r²SCAN+SOC run on SnGaAg₄ (space group C2/m), neutral interstitial Sn (Snᵢ), 24-atom cell finished: density of states within about 0.4 eV of the Fermi energy = 0.272 states/eV per atom
SevenNet-l3i5 (machine-learned potential) run on Pd₇YSi₂ (space group I4/mmm), (100) surface, 4.0 Å film finished: E_surf = 1.3 J m⁻²
GW (G0W0@PBE) run on BiCaO₂Cl (space group P2₁/m) finished: computed electronic band gap = 5.0 eV
PBEsol+D3(BJ) run on AuSrP (space group P6̄m2), Ag-on-Au substitution (AgAu), 25% Ag finished: density of states within about 0.4 eV of the Fermi energy = 0.239 states/eV per atom